| compound | space group | functional | remark | E_f [eV atom⁻¹] |
|---|---|---|---|---|
| tetragonal PbBiInTe4 | I-4m2, No. 119 | DFT (PBEsol) | - | -0.13 |
| rhombohedral ordered PtSSe0.25Te0.75 | R3m, No. 160 | DFT (PBEsol) | - | -0.38 |
| Tl2Ga2SeTe3 | Cmcm | SCAN | doubtful: it includes the strain energy of another functional's geometry | -0.42 |
| rhombohedral ScBiO3 | R3c, No. 161 | DFT-LDA | doubtful: it includes the strain energy of another functional's geometry | -2.57 |